Formula & Space group & Functional & Energy cost of exfoliation per unit area (ΔE_exf) [meV Å⁻²] \\
\hline
RhTeCl & Pmmn & r2SCAN+D4 & 18.5 \\
NbTe4I & C2/c & r2SCAN+D4 & 14.7 \\
SnInTe & R-3m & vdW-DF3-opt2 & 18.5 \\
BiClF2 & R3m & vdW-DF-cx & 34.7 \\
Zr2AsTe2 & R-3m & vdW-DF-cx & 28.3 \\
TaWO7Cl & P-1 & r2SCAN+rVV10 & 21.0 \\
SiOHF3 & C2221 & r2SCAN+rVV10 & 37.4 \\
NbPb2S2 & R3m & r2SCAN+rVV10 & 53.2 \\